r2SCAN with HSE06 band edges predicts that an interstitial H atom in magnesium scandium sulfide thiospinel (in the growth that favours it most) has a defect formation energy at mid-gap of 1.42 eV.

r2SCAN+rVV10 with HSE06 band edges predicts that a F vacancy defect in PNF$_2$ (space group Cmc2$_1$, #36) (remark: further charges may be stable) has a 300 K emission peak width (FWHM) for capture of a VBM hole by the -1 charge state of 0.82 eV.

r2SCAN with HSE06 band edges gives Fe on Mg's site in CuMgVO4 (space group Cmcm) an unpaired-electron count n$_{unp}$ at a net charge of +1 of 5, an unpaired-electron count n$_{unp}$ at a net charge of 0 of 4 and an unpaired-electron count n$_{unp}$ at a net charge of -1 of 3.

r2SCAN gives SrGeOSe$_2$ (space group P2$_1$2$_1$2$_1$, #19) a formation energy per atom of -1.64 eV/atom.

DD-RSH-CAM predicts that a native Bi interstitial in BiScO$_4$ (space group Cmmm, #65) (remark: further charges may be stable) has a transition level (5+/3+) above E$_v$ of 1.47 eV, a transition level (5+/3+) below E$_c$ of 1.19 eV, a transition level (3+/0) above E$_v$ of 2.52 eV and a transition level (3+/0) below E$_c$ of 0.14 eV.

r2SCAN predicts that the (210) surface of ullmannite-type IrSbSe (outermost layer Sb, subsurface Ir) has a perpendicular relaxation of the outermost antimony atoms away from the slab's central plane of 0.06 Å.

r2SCAN gives the (2$\bar{1}$0) surface of barium tetraphosphate (Ba$_3$P$_4$O$_{13}$) (space group P$\bar{1}$, #2) (outermost layer O, subsurface O (out of 3 O), 2 O (out of 3 O) and 3 O, from the bulk band edges) an ionization potential of 8.00 eV.

r2SCAN+rVV10 with HSE06 band edges gives an Al-on-Mg substitution in ordered Mg$_{0.5}$Zn$_{0.5}$Se (space group P3m1, #156) (in the growth that favours it most) a defect formation energy at mid-gap of -0.55 eV.

r2SCAN+rVV10 gives CaMnC (space group P4/nmm) a nearest-neighbour Mn–C distance of 2.00 Å and a nearest-neighbour Ca–C distance of 2.82 Å.

r2SCAN gives the (001) surface of TiW$_7$ (space group P4/mmm, #123) (outermost layer TiW, subsurface 2 W) an electron work function of 3.82 eV.

PBE0 gives the La–Y complex (La$_{\mathrm{Hf}}$–Y$_{\mathrm{Hf}}$) in hafnon (hafnium silicate) (remark: a lower state of La_Hf–Y_Hf(+1) may be missing) a complex binding energy for (La$_{\mathrm{Hf}}$–Y$_{\mathrm{Hf}}$)$^{+}$ formed from La$_{\mathrm{Hf}}^{+}$ + Y$_{\mathrm{Hf}}^{0}$ (energy released on pairing) of 0.12 eV.

r2SCAN+rVV10 gives the (001) surface of Bi$_3$AsTe$_3$ (space group P2$_1$/m, #11) (outermost layer Te, subsurface BiTe) a mean tensile surface stress (τ$_{11}$ + τ$_{22}$)/2 of 0.0 N/m.